DFT results

Q: What does r2SCAN give for NiNdSb (P63/mmc)?
A: The E_f is -0.92 eV/atom.

Q: What does r2SCAN+rVV10 give for Cu2BaTe2 (I4/mmm)?
A: The E_f is -0.82 eV/atom.

Q: What does r2SCAN give for GaNiLaGe2 (I4mm)?
A: The E_f is -0.67 eV/atom.

Task: estimate the LDA result for IrNi3Co2P3 (Amm2).
Answer: E_f -0.64 eV/atom